{"compound": "HfCo6Ge6", "space_group": "No. 191", "method": "HSE06", "density of states within about 0.4 eV of the Fermi level [states/eV per atom]": 0.325}
{"compound": "Nb3Co2Rh", "space_group": "No. 8", "method": "vdW-DF-C09", "density of states within about 0.4 eV of the Fermi level [states/eV per atom]": 1.085}
{"compound": "ReNi5Al", "space_group": "No. 123", "system": "on the lattice of MnNi5Al", "method": "rev-vdW-DF2", "density of states within about 0.4 eV of the Fermi level [states/eV per atom]": 0.880}
{"compound": "Fe3Pt12Cu", "space_group": "No. 123", "method": "PBEsol+SOC", "remark": "not the ground state", "density of states within about 0.4 eV of the Fermi level [states/eV per atom]": 1.017, "largest spin moment on one atom [μB]": 3.204, "largest orbital moment on one atom, in size [μB]": 0.083}
{"compound": "ZrTi7Au2Ag2", "space_group": "No. 107", "system": "+2.25% biaxial strain in the (001) plane, other dimensions held", "method": "r²SCAN", "density of states within about 0.4 eV of the Fermi level [states/eV per atom]": 0.708, "energy relative to the unstrained cell [meV/atom]": 12.82, "mean in-plane stress, positive in tension [GPa]": 5.448}
{"compound": "Pd2AlSn", "space_group": "No. 14", "method": "PBEsol", "density of states within about 0.4 eV of the Fermi level [states/eV per atom]": 0.282}
{"compound": "HfZr2VN4", "space_group": "No. 5", "system": "spins ferromagnetic", "method": "OFR2", "density of states within about 0.4 eV of the Fermi level [states/eV per atom]": 0.375, "spin polarisation near the Fermi level [%]": 19.57, "largest spin moment on one atom [μB]": 1.878}
{"compound": "Zr2TiPd2Si3", "space_group": "No. 36", "method": "r²SCAN", "density of states within about 0.4 eV of the Fermi level [states/eV per atom]": 0.461}
{"compound": "La3Ni2Sn7", "space_group": "No. 65", "method": "r²SCAN", "density of states within about 0.4 eV of the Fermi level [states/eV per atom]": 0.396}
{"compound": "Ge3Si2C", "space_group": "No. 156", "system": "-1.5% uniaxial strain along [0001]", "method": "HSE06", "density of states within about 0.4 eV of the Fermi level [states/eV per atom]": 0.056}
{"compound": "YHfZr6Cu4", "space_group": "No. 107", "method": "PBEsol", "density of states within about 0.4 eV of the Fermi level [states/eV per atom]": 0.691, "shear modulus (Hill average) [GPa]": 48.73, "Young's modulus (Hill average) [GPa]": 127.4, "elastic constant C11 [GPa]": 158.3, "elastic constant C12 [GPa]": 85.63, "elastic constant C13 [GPa]": 87.52}
{"compound": "CrGa", "space_group": "Pm-3m", "system": "+1.6% uniaxial strain along [111], other dimensions held", "method": "MS0", "density of states within about 0.4 eV of the Fermi level [states/eV per atom]": 0.428, "largest spin moment on one atom [μB]": 3.475}